First-principles data

According to PBEsol, BaCa$_{3}$S$_{4}$ [Cmmm, #65] (ordered Imma structure) has a formation energy per atom of -2.14 eV per atom. According to r²SCAN, WNi5Al4 [P4/mmm] (+3% biaxial strain in the (001) plane) has a relative change in the (001) interplanar spacing of -3.978 %. At the HSE06 level, MgInF$_{5}$ [C2/c, #15] shows a computed smallest direct gap of 6.986 eV. At the PBEsol level, WPt$_{2}$Ni$_{2}$ [C2/m, #12] shows a formation energy per atom of -0.25 eV per atom. At the GW (G0W0@r2SCAN) level, cadmium bromide [I$\bar{4}$2d, #122] shows a computed smallest direct gap of 4.809 eV. Experiment gives CdBr2 (R-3m) a band gap of 4.5 eV. At the r²SCAN level, Ba$_{2}$UCuO$_{6}$ [Fm$\bar{3}$m, #225] shows a D(E) averaged from about 0.2 eV below to about 0.2 eV above E$_{F}$ of 0.771 states/eV per atom. According to HSE12, MgCd$_{3}$S$_{4}$ [R3m, #160] has a computed energy gap of 2.79 eV. At the SevenNet-l3i5 (machine-learned potential) level, Y3FeAl5 [P-62m] (remark: not the ground state) shows an atomic volume of 20.4 Å³/atom. According to MACE-MPA-0 (machine-learned potential), BaPbTa2S6 [P4/mmm] has a min. optical phonon freq. at Γ (imag. as negative) of -78.32 cm-1. At the optB88-vdW level, V4InAlC2 [P-6m2] shows a D(E) averaged from about 0.2 eV below to about 0.2 eV above E$_{F}$ of 0.645 states/eV per atom. At the HSE06 level, Ca$_{2}$AuO$_{2}$Cl [R$\bar{3}$m, #166] (+2% biaxial strain parallel to (0001), zero out-of-plane strain) shows a mean NN distance of 2.276 Å, a minimum first-shell coordination distance d$_{min}$ of Ca of 2.286 Å and a largest Ca–ligand distance in the first coordination shell of 2.286 Å. According to PBEsol, Ga$_{2}$Al$_{4}$N$_{5}$As [P3m1, #156] has a D(E) averaged from about 0.4 eV below to about 0.4 eV above E$_{F}$ of 0.179 states/eV per atom. According to PBEsol, stannite-type copper zinc germanium sulfide has an atomic volume of 18.3 Å³/atom. According to SevenNet-0+D3(BJ) (machine-learned potential), sodium hydrosulfide [P2$_{1}$/m, #11] (same cell size and shape as NaHSe) has a polycrystalline shear modulus in the Voigt-Reuss-Hill approximation of 5.34 GPa, a Young's modulus E in the Hill approximation of 13.84 GPa, a Poisson's ratio (Hill) of 0.297, a polycrystalline longitudinal elastic wave velocity v$_{l}$ of 3.276 km/s, a polycrystalline shear wave velocity of 1.761 km/s and a Debye characteristic temperature from elastic data of 223.2 K. At the r2SCAN+D3(BJ) level, tetraphosphorus nonasulfide [P2$_{1}$/c, #14] (-2% axial strain in the [100] direction) (remark: doubtful: the k-points may have missed a band edge, or a crossing of bands) shows an electron effective mass of 1.39 m_e. According to mBJ, MgZn3Se2Te2 [Cmm2] has a computed energy gap of 2.33 eV.